compound & case & theory & length of the breaking H–S bond [Å] & Mayer bond order of the breaking H–S bond & length of the breaking Si–F bond [Å] & Mayer bond order of the breaking Si–F bond & H-F distance (forming bond) [Å] & Mayer bond order (MBO) of the H–F bond being formed \\
\hline
the transition state of the gas-phase reaction CH3CH2SH + SiF(OSiH3)3 → HF + Si(OSiH3)3(SCH2CH3) & singlet path; second reactant: a molecular model of a fluoride; surface modeled: silica & ωB97X-D3(BJ) & 1.45 & 0.73 & 2.14 & 0.38 & 1.39 & 0.21 \\